rev-vdW-DF2 predicts that the band of the torsion of OH bonded to Si (one mode per cell) at the reacting site after the step O-H* + Hf(MeCp)2Me(OMe) → O-Hf(MeCp)Me(OMe)* + MeCpH on α-cristobalite SiO$_2$(101) slab bearing 4.9 single silanols (≡Si-OH) per square nanometer of surface (slab model with a cell area of 1.6 nm²) (remark: such values missed their lab check in r2SCAN+rVV10; the product may have lower forms) has a harmonic wavenumber of 795 cm-1.